DFT results

When B at the Σ13 (510)[001] symmetric tilt grain boundary in bcc W (lowest-energy site, one solute atom per 0.77 nm²) is calculated with r²SCAN, the nearest W neighbour distance from the B solute is 2.36 Å, the QTAIM charge of the B solute is -1.18 e and the Voronoi volume of the B solute is 11.2 Å³.